Computed values

La2TaNbO8 (Cm) was studied in SevenNet-0 (machine-learned potential), where its bulk modulus equals 112 GPa.
Within GGA-PBEsol, Mg6ZnSe3Te4 (R3m) is found to have a bulk modulus of 42 GPa.
Hf4ZnGa (I422) was studied in PET-MAD-S 1.6 (machine-learned potential), where its bulk modulus equals 105 GPa.
MgNi2In (P63/mmc) was studied in GGA-PBEsol, where its bulk modulus equals 115 GPa.